DFT results

Task: estimate the HSE06 ΔSCF on r2SCAN geometries result for an O atom (of a hydroxyl; neighbours In at 2.19 Å (which has 5 O), In at 2.19 Å (6 O), In at 2.30 Å (5 O); H at 0.974 Å; 0.97 Å from the defect) at an O vacancy holding two H (charge +2; as one H on metal and a hydroxyl; the missing O was bonded to 2 In and 1 Zn; nearest metals In at 2.1 Å, Zn at 2.1 Å, In at 2.2 Å, Ga at 2.9 Å and Zn at 3.4 Å) in amorphous InGaZnO4 (cooled at 3 K/ps) (remark: a learned potential made the glass; without the cell's charged background, about 0.2 eV higher per unit of positive charge).
Answer: core-electron binding energy shift ΔCEBE of O 1s from the O mean in the defect-free film 1.76 eV

Q: What does HSE06 ΔSCF give for an O atom (bonded to 2 Hf at 1.94 to 2.00 Å with an angle of 124°; 1.6 Å into the amorphous HfO2 from the interface) in a stack of HfO2 on (001) germanium (remark: atoms' shifts narrowly missed their lab check; one small model of the interface)?
A: The O 1s core-electron binding energy shift (ΔCEBE), with the a-HfO2 interior average set to zero is -0.33 eV.

Q: What does PBEsol ΔSCF on r2SCAN+rVV10 geometries give for an O atom (in C7H7O; bonded to C, and to Si of the surface) of reacted benzaldehyde (turned into C7H7O (with H from the slab, on Si)) on 2×1-reconstructed Si(100) slab with both atoms of every dimer singly H-terminated (adsorption density 0.85 nm⁻²) (remark: not checked against measurements; other products may be lower)?
A: The core-level O 1s binding-energy shift (relative to O bonded to C in gaseous benzaldehyde) is -1.13 eV.

Task: estimate the PBEsol ΔSCF on HSE06 geometries result for an O atom (bonded to 1 H at 0.97 Å and 3 Hf at 2.15 to 2.33 Å; bonded to the added H; 4.4 Å into the amorphous HfO2 from the interface) at interstitial H (charge +1; 4.6 Å into the amorphous HfO2 from the interface) in a stack of amorphous SiO2 capped with amorphous HfO2 (remark: atoms' shifts narrowly missed their lab check; one small model of the interface).
Answer: O 1s CLS vs. mean BE inside defect-free a-HfO2 1.89 eV, O 1s binding energy shift due to initial-state effects, relative to the line averaged over the interior of the amorphous HfO2 before the defect is introduced 1.22 eV and final-state term in ΔEB(O 1s), taking the interior mean of the defect-free amorphous HfO2 as zero 0.67 eV

Q: What does HSE06 ΔSCF on r2SCAN geometries give for an O atom (neighbours Ga at 1.86 Å (which has 4 O), Ga at 2.04 Å (4 O), Zn at 2.13 Å (4 O), In at 2.20 Å (6 O); 2.71 Å from the defect) at an O vacancy holding two H (charge 0; as two H on metals; the missing O was bonded to 1 In and 2 Ga; nearest metals Ga at 1.8 Å, In at 2.1 Å, Ga at 2.5 Å, Zn at 3.3 Å and Ga at 3.4 Å) in In-Ga-Zn oxide (amorphous, 2:3:1 metal atomic ratio) (remark: not checked against measurements; a learned potential made the glass)?
A: The core-electron binding energy shift ΔCEBE of O 1s from the O mean in the defect-free film is 0.06 eV.

Q: What does HSE06 ΔSCF give for an O atom (bonded to 1 H at 1.04 Å, 1 C at 1.53 Å and 1 Si at 1.79 Å; bonded to the added H; 0.3 Å into the amorphous SiO2 from the interface) at interstitial H (charge +1; 0.5 Å into the amorphous SiO2 from the interface) in a stack of SiO2 on 4H-SiC(1-100) (remark: atoms' shifts narrowly missed their lab check; one small model of the interface)?
A: The O 1s CLS vs. mean BE inside defect-free a-SiO2 is 2.38 eV.

Q: What does r2SCAN ΔSCF give for a magnesium substitutional on titanium paired with hydrogen at an interstitial site (Mg_Ti–H_i) in anatase titania (I41/amd, no. 141) (charge -1, atom: O with 1 H at 0.98 Å, 2 Ti at 2.07 to 2.08 Å and 1 Mg at 2.13 Å, 1.0 Å from the defect) (remark: such values missed their lab check)?
A: The EB(O 1s) − EB(O 1s, perfect crystal) is 1.47 eV, the O 1s BE shift due to initial-state effects, relative to the perfect lattice is 0.32 eV and the core-hole screening component of the oxygen 1s XPS chemical shift vs. the defect-free crystal is 1.15 eV.

Q: What does PBEsol ΔSCF on HSE06 geometries give for an O atom (bonded to 1 H at 0.99 Å, 2 Zn at 2.03 to 2.06 Å and 1 In at 2.23 Å; bonded to the added H; 3.0 Å into the amorphous InGaZnO4 from the interface) at interstitial H (charge +1; 2.2 Å into the amorphous InGaZnO4 from the interface) in a stack of amorphous Al2O3 on amorphous InGaZnO4 (remark: atoms' shifts narrowly missed their lab check; one small model of the interface; includes a wider rearrangement of the stack)?
A: The XPS binding-energy shift of O 1s from the same atom's defect-free value is 1.31 eV, the O 1s initial-state shift referenced to the same atom without the defect is 0.68 eV and the O 1s chemical shift due to final-state effects, relative to the same atom in the defect-free system is 0.63 eV.

Task: estimate the r2SCAN ΔSCF on r2SCAN+rVV10 geometries result for an O atom (in C4CrO4; bonded to C, and to Ru of the surface; O-C 1.22 Å, O-surface Ru 2.19 Å) of reacted Cr(CO)6 (split into C4CrO4 (on Ru) and 2 × CO (on Ru)) on bare (0001)-oriented ruthenium surface (adsorption density 0.99 nm⁻²) (remark: not checked against measurements; other products may be lower).
Answer: ΔEB(O 1s) relative to C-bonded O in Cr(CO)6 gas with the surface's pre-adsorption work function added -3.99 eV, initial-state contribution to the oxygen 1s chemical shift from oxygen bonded to carbon in Cr(CO)6 vapour, corrected by adding the adsorbate-free substrate's work function -0.95 eV and final-state term of ΔBE(O 1s) vs. O bonded to C in gas-phase Cr(CO)6, after adding the work function Φ of the adsorbate-free surface -3.04 eV

Task: estimate the HSE06 ΔSCF on r2SCAN geometries result for an oxygen substitutional on selenium paired with a phosphorus substitutional on selenium (O_Se–P_Se) in 2H-tungsten(IV) selenide (P63/mmc, no. 194) (2H polytype, at the measured lattice, charge -1, atom: O with 3 W at 2.07 to 2.08 Å, part of the defect) (remark: such values missed their lab check).
Answer: O 1s core-level shift with respect to O_Se in the 0 charge state -0.49 eV

Task: estimate the PBEsol ΔSCF on r2SCAN geometries result for Sn on Hf's site in monoclinic HfO2 (P21/c) (charge 0, atom: O with 1 Sn at 2.11 Å and 3 Hf at 2.18 to 2.28 Å, 2.1 Å from the defect) (remark: such values missed their lab check).
Answer: O 1s XPS chemical shift vs. the equivalent site in the defect-free crystal 0.08 eV and O 1s core-level shift with respect to the site-averaged pristine bulk value 0.31 eV

Task: estimate the PBEsol ΔSCF on HSE06 geometries result for an O atom (bonded to 1 H at 0.99 Å and 2 In at 2.03 to 2.08 Å; bonded to the added H; 1.2 Å into the amorphous InGaZnO4 from the interface) at an O vacancy with added H (charge +3; 1.8 Å into the amorphous InGaZnO4 from the interface) in a stack of amorphous InGaZnO4 capped with amorphous SiO2 (remark: atoms' shifts narrowly missed their lab check; one small model of the interface; includes a wider rearrangement of the stack; atoms move off their sites; the passivant doesn't stay bonded at the defect; a final state kept from drawing electrons into an empty level).
Answer: XPS binding-energy shift of O 1s from the same atom's defect-free value 2.60 eV, O 1s initial-state shift referenced to the same atom without the defect 2.04 eV and O 1s chemical shift due to final-state effects, relative to the same atom in the defect-free system 0.56 eV

Q: What does HSE06 ΔSCF on r2SCAN geometries give for an O atom (of a hydroxyl; neighbours In at 2.17 Å (which has 6 O), In at 2.35 Å (6 O); H at 0.995 Å; 0.99 Å from the defect) at interstitial H (charge +1; as a hydroxyl; nearest metals In at 2.4 Å, In at 2.4 Å, In at 2.8 Å, In at 2.9 Å and In at 3.3 Å) in In2O3 in the amorphous state (remark: a learned potential made the glass; without the cell's charged background, about 0.2 eV higher per unit of positive charge)?
A: The core-electron binding energy shift ΔCEBE of O 1s from the O mean in the defect-free film is 0.88 eV.

Q: What does r2SCAN ΔSCF on r2SCAN+rVV10 geometries give for an O atom (in a molecule with no bond to the surface; bonded to H and C; accepting 2 H bonds from O, donating an H bond to O) of intact adsorbed EtOH on hydroxyl-covered (0001) face of alpha-Al2O3 bearing 15.3 bridged OH groups per square nanometre (adsorption density 0.73 nm⁻²) (remark: not checked against measurements)?
A: The core-level O 1s binding-energy shift (relative to O bonded to H and C in gaseous EtOH) is -2.01 eV, the initial-state part of the O 1s shift (relative to O bonded to H and C in gaseous EtOH) is -0.52 eV and the final-state (screening) part of the O 1s shift (relative to O bonded to H and C in gaseous EtOH) is -1.49 eV.

Task: estimate the LAK ΔSCF on r2SCAN geometries result for an O atom (of a hydroxyl; neighbours In at 2.11 Å (which has 6 O), Zn at 2.17 Å (5 O), In at 2.27 Å (6 O); H at 1.003 Å; 1.0 Å from the defect) at interstitial H (charge -1; as a hydroxyl; nearest metals In at 2.6 Å, In at 2.8 Å, Zn at 2.8 Å, In at 2.9 Å and Zn at 3.0 Å) in amorphous In-Ga-Zn oxide (In:Ga:Zn = 4:2:3) (remark: a learned potential made the glass; it may ionize in a larger cell; metals trap two of the electrons, and in HSE06 such forms are almost never as stable as charge +1; without the cell's charged background, about 0.2 eV higher per unit of positive charge).
Answer: core-electron binding energy shift ΔCEBE of O 1s from the O mean in the defect-free film 0.63 eV

Q: What does LAK ΔSCF on r2SCAN geometries give for an O atom (neighbours Ga at 1.86 Å (which has 4 O), Zn at 1.96 Å (4 O), In at 2.15 Å (6 O); 2.49 Å from the defect) at an O vacancy (charge +2; the missing O was bonded to 1 Ga and 3 Zn; nearest metals Zn at 2.1 Å, Ga at 2.3 Å, Zn at 2.5 Å, Zn at 2.6 Å and Zn at 3.1 Å) in In-Ga-Zn oxide (amorphous, 1:3:6 metal atomic ratio) (remark: not checked against measurements; a learned potential made the glass; includes a lasting rearrangement of the glass; without the cell's charged background, about 0.2 eV higher per unit of positive charge)?
A: The core-electron binding energy shift ΔCEBE of O 1s from the O mean in the defect-free film is -0.46 eV.